## WSe2 in P63/mmc, 2H polytype, in shear on (10-10) along [-12-10], other stresses relaxed
HSE06 on r2SCAN+rVV10 geometries results
remark: on a coarse k-mesh that may miss the band edges
bandgap at the maximum stress of the r2SCAN+rVV10 stress–strain curve: 1.28 eV

## hydroxylated m-HfO2(-111) with 2.3 terminal and 2.3 bridging OH groups per nm², band of the bend of OH bonded to Hf (one mode per cell) at the reacting site before the step O-H* + SiH3(NSi2H6) → O-SiH3* + disilazane, 1.3 nm² cell
PBEsol results
remark: such values missed their lab check in r2SCAN+rVV10
harmonic frequency: 689 cm-1

## clean GaN(10-10), C atom (bonded to 3 C) of intact adsorbed Pt(MeCp)Me3, coverage 1.01 per nm²
r2SCAN on r2SCAN+rVV10 geometries results
remark: partly dissociated, with a bond stretched by over 18%; at best metastable, as a reacted form is lower
ground-state QTAIM charge of C: -0.09 e
final-state Bader charge of C, including the core-hole charge: -1.21 e
adsorbate's uptake of Bader electrons in response to core ionisation (overstates the charge transfer): 0.27

## hexagonal La2O3, Al-on-La substitution neighboring a Ge-on-La substitution, in its lowest form at each charge
r²SCAN results
remark: not checked against measurements
defect relaxation volume in charge state -1 at E_F = E_VBM: -9.0 Å3
V_rel (q = -1, E_F = CBM): -9.3 Å3
∂E^f/∂ε_biax, (001) plane, tensile ε > 0, q = -1, E_F = VBM: 320 meV/%
dE_f/dε for uniaxial stress ∥ [100] (ε > 0 in tension, q = -1, E_F = E_VBM, min. over orientations): 37 meV/%
strain coefficient of the formation energy (tension positive) for uniaxial loading along [100] with free lateral relaxation, most positive over orientations, charge -1, Fermi level at E_V: 74 meV/%

## elementary step H2O* → OH* + H* on Ru(10-15) precovered with 1.8 cyclopentadienyl groups per nm², 1.69 nm² cell
r2SCAN+rVV10//rev-vdW-DF2 results
remark: not checked against measurements
ΔE_r (each adsorbed species calculated separately): -1.18 eV

## amorphous In-Zn oxide (In:Zn = 1:1), O atom (bonded to 3 In at 2.08 to 2.15 Å), defect-free, quenched sample 6
r²SCAN results
remark: such values missed their lab check; a learned potential made the glass
¹⁷O quadrupole coupling C_Q (eQV_zz/h): 5.37 MHz
EFG asymmetry parameter η: 0.33

## surface reaction AlHCl2* → AlHCl* + Cl* on aluminum-terminated D023-ZrAl3(110)
RPBE//rev-vdW-DF2 results
remark: this method puts whole depositions too far uphill
ΔE_r (each adsorbed species calculated separately): 0.04 eV

## α-cristobalite SiO2(101) with a single-silanol surface concentration of 4.9 × 10¹⁴ cm⁻², reaction O-Si(OEt)3* + OH → O-Si(OEt)2(OCHMe)* + H2O (hydrogen abstraction by a radical; following O-H* + Si(OEt)4 → O-Si(OEt)3* + EtOH; the grafted Si is bonded to one O of the surface), 1.63 nm² cell
HSE06-D3(BJ)//r2SCAN+rVV10 results
remark: not checked against measurements
ΔE_rxn (separated reactants → separated products): -0.90 eV
pre-desorption reaction energy E_rxn (vs. separated reactants): -1.57 eV
ΔE for desorption of the volatile product: 0.67 eV

## NbC in Fm-3m, F trapped at a vacancy of C, F next to 6 Nb and 12 C, including the vacancy's formation, F taken from HF with release of H2, removed C referred to the pure element
RPBE on rescaled r2SCAN geometries results
remark: not checked against measurements; the defect's cell may have distorted, which slightly raises its energy
heat of solution without zero-point correction: 0.72 eV
solution energy E_sol with r²SCAN ZPE: 0.65 eV

## gaseous SnH3(OH), name: trihydrido(hydroxo)tin
binary-encounter-Bethe (BEB) theory on G0W0 levels//ωB97X-D3(BJ) results
remark: not checked against measurements
Maxwellian electron-impact ionization rate coefficient at T_e = 2 eV: 1.3e-16 m³/s
Maxwellian electron-impact ionization rate coefficient at T_e = 3 eV: 1.3e-15 m³/s
Maxwellian electron-impact ionization rate coefficient at T_e = 5 eV: 9.2e-15 m³/s
Maxwellian electron-impact ionization rate coefficient at T_e = 10 eV: 4.9e-14 m³/s

## amorphous In-Ga-Zn oxide (In:Ga:Zn = 2:1:2), O atom (bonded to 2 In and 1 Zn; 3.06 Å from the defect) at an O vacancy (charge +2; the missing O was bonded to 2 In, 1 Ga and 1 Zn; nearest metals Ga at 1.6 Å, Zn at 1.9 Å, In at 2.5 Å, In at 2.7 Å and In at 3.3 Å)
HSE06 on r2SCAN geometries results
remark: such values missed their lab check; a learned potential made the glass; includes a lasting rearrangement of the glass
¹⁷O quadrupole coupling C_Q (eQV_zz/h): 5.49 MHz

## rearranged amorphous Si3N4 with NH2 and NH groups, one impact of a neutral 35 eV Ar atom, incident along the normal, on a line that passes 1.12 Å from N 4.2 Å below the top and 0.41 Å from Si 5.2 Å below the top, slab at 0 K, depths below the host's highest atom, negative above it
r2SCAN molecular dynamics results
remark: one trajectory, not a mean; a learned potential made the glass
projectile kinetic energy E_k at time 256.9 fs: 3.07 eV

## a-InGaZnO (In:Ga:Zn = 1:1:2), Ga atom (with a share of the trapped electrons; neighbours O at 1.92, 1.94 and 1.95 Å; nearest metal Zn at 2.51 Å; 1.69 Å from the defect) at an O vacancy holding one H (charge -1; as H on metal; the missing O was bonded to 1 Ga and 2 Zn; nearest metals Zn at 1.6 Å, Ga at 1.7 Å, Zn at 2.1 Å, Zn at 3.2 Å and Ga at 3.3 Å)
LAK ΔSCF on r2SCAN geometries results
remark: not checked against measurements; a learned potential made the glass; it may ionize in a larger cell; metals trap two of the electrons, and in HSE06 such forms are almost never as stable as charge +1; without the cell's charged background, about 0.2 eV higher per unit of positive charge
XPS chemical shift ΔE_b of the Ga 2p level relative to its mean in the defect-free film: -0.84 eV

## Al2Pt in Fm-3m, Be-on-Pt substitution
RPBE on r2SCAN geometries results
remark: not checked against measurements
dissolution energy of Be with elemental bulk Be and Pt as reference states: 2.67 eV

## a-InGaZnO (In:Ga:Zn = 4:1:1), In atom (with a share of the trapped electrons; neighbours O at 2.06, 2.18 and 2.20 Å; nearest metal In at 2.79 Å; 2.01 Å from the defect) at an O vacancy (charge 0; the missing O was bonded to 4 In; nearest metals In at 2.0 Å, In at 2.1 Å, In at 2.5 Å, In at 2.7 Å and Ga at 3.4 Å)
r²SCAN results
remark: not checked against measurements; a learned potential made the glass; with the core hole its sign may differ
initial-state In 1s core-level binding energy shift relative to the In average in the defect-free film: 0.41 eV
defect-induced initial-state shift in the In 1s binding energy of the same atom: 0.35 eV

## a-InGaZnO (In:Ga:Zn = 1:3:6), Ga atom (neighbours O at 1.80, 1.80 and 1.81 Å; H at 1.67 Å; nearest metal Ga at 3.05 Å; 1.67 Å from the defect) at an O vacancy holding two H (charge 0; as two H on metals; the missing O was bonded to 2 Ga and 1 Zn; nearest metals Ga at 1.8 Å, Ga at 1.9 Å, Zn at 2.5 Å, Ga at 2.6 Å and Zn at 3.2 Å)
HSE06 on r2SCAN geometries results
remark: such values missed their lab check; a learned potential made the glass
nuclear quadrupole coupling constant C_Q of ⁷¹Ga: 16.8 MHz
EFG asymmetry parameter η: 0.46

## MoSi2 in I4/mmm, K migration by the vacancy mechanism, on Si's site, paired with a vacancy of Si, rich limits set by the pure elements or spontaneous vacancies, ignoring other compounds
r²SCAN results
remark: this method missed its lab check; may not be converged with the cell's size; diffusion in real samples may be far faster
activation energy of diffusion with equilibrium vacancies, Mo-rich: 2.05 eV
activation energy of diffusion with equilibrium vacancies, Si-rich: 2.75 eV

## clean Ag(111), ordered monolayer of the amine C18H39N (R-NH2 → RNH2*, R = octadecyl), 4.63 molecules per nm², 1 per cell
r2SCAN+rVV10 on rev-vdW-DF2 geometries results
remark: not checked against measurements
reaction energy per molecule relative to the uncoated surface and gas-phase molecules (negative = favorable): -2.00 eV
work function of the bare surface: 4.53 eV

## defective BaTiO3 in the perovskite structure with 1 O vacancy and 2 Ba-site Na per 8 f.u., lowest arrangement found, stress-free, space group Pm, pseudocubic axes a ≤ b ≤ c, single domain at 0 K and fixed strain
r2SCAN+rVV10 with PBEsol's Born charges and ε∞ results
remark: this method missed its lab check; a very soft mode makes the permittivity uncertain along one axis; the cell is polar, so this may be a frozen ferroelectric's response; its force constants are noisier than usual
smallest eigenvalue of the static dielectric tensor: 21.5
intermediate principal value of the static permittivity tensor: 62.4
largest principal static dielectric constant: 780

## ZrO2:Sr (Pca2₁, 6.25% cation-site substitution, 3.12% of O sites vacant for charge balance), clamped to the polar phase's (111) plane at 0% biaxial strain, in its own lowest orientation, one quasi-random Zr30Sr2O62 cell
PBEsol results
remark: not checked against measurements
energy relative to the polar orthorhombic Pca2_1 film: 0.0 meV per formula unit

## gas-phase dissociation PtCl2(tmeda) → PtCl(tmeda) + Cl, tmeda: tetramethylethylenediamine
ωB97M-V//ωB97X-D3(BJ) results
remark: not checked against measurements
bond dissociation energy (BDE) at 0 K: 4.04 eV

## amorphous GaZnO_x (Ga/Zn = 1/1), O atom (bonded to 1 Ga and 2 Zn; 3.16 Å from the defect) at interstitial H (charge -1; as H on metal; nearest metals Zn at 1.6 Å, Zn at 1.8 Å, Ga at 2.9 Å, Zn at 3.2 Å and Zn at 3.3 Å)
r²SCAN results
remark: not checked against measurements; a learned potential made the glass; usually not the lowest form at this charge; without the cell's charged background, about 0.2 eV higher per unit of positive charge; with the core hole its sign may differ
initial-state O 1s core-level binding energy shift relative to the O average in the defect-free film: -0.49 eV
defect-induced initial-state shift in the O 1s binding energy of the same atom: -0.19 eV

## aqueous Si-O scission with H2F3⁻ as the etching species (Si(OSiH3)3-OSiH3 cluster for SiO2), 3 further explicit waters, etchant at 1 mol/L, associative path
ωB97M-V/SMD//B3LYP-D4 results
remark: this method missed its lab check; the change with temperature is unreliable
activation free energy at 80 °C (largest rise from the reactants or any earlier minimum): 63.5 kJ mol⁻¹
log10 of the per-bond transition state theory rate in s⁻¹ at 80 °C in 1 M etchant: 3.5

## H3PO4-induced splitting of the Si–N bond in a water-solvated silicon nitride cluster (Si(NH2)3-NH2), 1 further explicit water, etchant at 1 mol/L, associative path
ωB97M-V/C-PCM//B3LYP-D4 results
remark: this method missed its lab check; the change with temperature is unreliable; ωB97M-V's Si-N barriers are far below those from measured etch rates
log10 of the per-bond transition state theory rate in s⁻¹ at 80 °C in 1 M etchant: 9.1
log10 of the per-bond transition state theory rate in s⁻¹ at 160 °C in 1 M etchant: 8.0

## TaAs in I4_1md, free-standing 1.62 nm diameter [110] nanowire, 58 atoms per repeat, as Ta29As29
r²SCAN results
remark: not checked against measurements; partly reconstructed from the ideal cut; a lower structure may have been missed
per-atom excess energy E_exc vs. bulk (0 K): 0.424 eV atom⁻¹
excess energy per unit nominal surface area at 0 K: 1.59 J m-2

## ScAl3 in Pm-3m, L12 structure, under a constant hydrostatic tension of 2 GPa, in tension along [111], other stresses relaxed, stress and strain counted from the hydrostatic state
r²SCAN results
deformation enthalpy at 1% elongation: 1.0 meV atom⁻¹
deformation enthalpy at 2.5% elongation: 5.8 meV atom⁻¹
deformation enthalpy at 5% elongation: 21.5 meV atom⁻¹
deformation enthalpy at 7.5% elongation: 44.7 meV atom⁻¹
deformation enthalpy at 10% elongation: 73.8 meV atom⁻¹
deformation enthalpy at 12.5% elongation: 107.5 meV atom⁻¹

## anatase TiO2, Ge-on-Ti substitution
r2SCAN with HSE06 band edges results
remark: a further charge may be stable
maximum stable charge state: 1 e

## aqueous Si-O scission with HF2⁻ as the etching species (Si(OSiH3)(OH)2-OSiH3 cluster for SiO2), 4 further explicit waters, etchant at 1 mol/L, associative path
ωB97M-V/SMD//B3LYP-D4 results
remark: this method missed its lab check
relative Gibbs energy of the post-reaction complex (25 °C, separated reactants as zero): 19.0 kJ mol⁻¹

## amorphous GaZnO_x (Ga/Zn = 2/1), defect-free, quenched sample 5
LAK ΔSCF on r2SCAN geometries results
remark: such values missed their lab check; a learned potential made the glass
change in mean [BE(O 1s) − BE(Ga 2p)] vs. crystalline β-Ga2O3: -0.03 eV
change in the average core-level separation E_b(O 1s) − E_b(Zn 2p) compared with the ZnO crystal: -0.06 eV

## bare Mo(110), ordered monolayer of the carboxylic acid C7H5F9O2 (R-COOH → RCOO* + ½ H2, R = 1H,1H,2H,2H-perfluorohexyl), 2.86 molecules per nm², 1 per cell
r2SCAN+rVV10 on rev-vdW-DF2 geometries results
remark: not checked against measurements; a carboxylate has bent over, and binds through its carbon too
reaction energy per molecule relative to the uncoated surface and gas-phase molecules (negative = favorable): -2.90 eV

## gas-phase protolysis RuCp2 + CH3SH → Ru(CH3S)Cp + CpH
ωB97M-V//ωB97X-D3(BJ) results
Eckart tunnelling correction κ for the highest-energy TS at 100 °C: 1
Eckart tunnelling correction κ for the highest-energy TS at 200 °C: 1
Eckart tunnelling correction κ for the highest-energy TS at 300 °C: 1
Eckart tunnelling correction κ for the highest-energy TS at 400 °C: 1

## Sn-substituted Pca2₁ Hf0.5Zr0.5O2, 6.25% of cation sites, (111) film at +2% biaxial strain, one quasi-random Hf15Zr15Sn2O64 cell, uniform polarization reversal with the polar and spacer layers swapping roles
r²SCAN results
remark: not checked against measurements
energy of the switched state relative to the initial state, with the dopant sites unchanged: 0.4 meV per formula unit
switched charge density along c divided by two (P_s): 40.9 μC/cm²